Calculated properties

Cd3Se2Te in No. 156, biaxial ε_∥ = +2%, (0001) plane by DFT-r2SCAN -> E_strained − E_unstrained 5.994 meV atom⁻¹, avg. in-plane stress (+ = tension) 1.531 GPa
TiTaMo4 in No. 10, biaxial ε_∥ = -1.5%, (001) plane by EAM (force field) -> E_strained − E_unstrained 8.807 meV atom⁻¹, avg. in-plane stress (+ = tension) -5.840 GPa